First-principles data

| Crystal | Method | Remark | d(Ir–H) of the new bond in the first product [Å] | Mayer bond order of the first product's new iridium–hydrogen bond | Hirshfeld charge of Ir in the first product [e] |
|---|---|---|---|---|---|
| gas-phase conversion of IrH$_3$F$_3$ to IrH$_4$F$_2$ via protonolysis by H$_2$ with release of HF | ωB97X-D3(BJ) | a species has a lower, rearranged form | 1.64 | 0.79 | 0.41 |